DFT results

r2SCAN+rVV10 with HSE06 band edges gives C2/c BiO2(111) on R-3m Th3N4(0001) a valence band offset ΔE_v (positive if lower in Th3N4) of -1.82 eV and a conduction band offset ΔE_c (positive if lower in Th3N4) of -1.74 eV. r2SCAN+rVV10 with HSE06 band edges gives Fm-3m CaS(100) on P21/c Ca3WO6(001) a valence band offset ΔE_v (positive if lower in Ca3WO6) of 2.04 eV and a conduction band offset ΔE_c (positive if lower in Ca3WO6) of 0.814 eV. r2SCAN with hybrid band edges gives the Hf2Sc2O7/GaN heterojunction (remark: a learned potential made the glass) a valence-band offset ΔE_v (barrier for holes from GaN into Hf2Sc2O7) of 1.03 eV. r2SCAN+rVV10 gives Mo(110)/TaO2(100) a minimum interfacial distance of 2.11 Å and a contact potential difference Φ(Mo) − Φ(TaO2) of 0.363 eV.